| Crystal | Space group | Functional | Result |
|---|---|---|---|
| KSe₆Th₂ | Immm | PBEsol | PBEsol temperature derivative of pressure at constant volume and 300 K 1.75 MPa/K; PBEsol adiabatic pressure derivative of temperature (∂T/∂p)_S at 300 K 10.5 K/GPa |
| SmThB4C4 | P4/m | PBEsol | PBEsol temperature derivative of pressure at constant volume and 300 K 2.70 MPa/K; absolute value of the average CLTE at 300 K, calculated with PBEsol 5.1 ×10⁻⁶ K⁻¹ |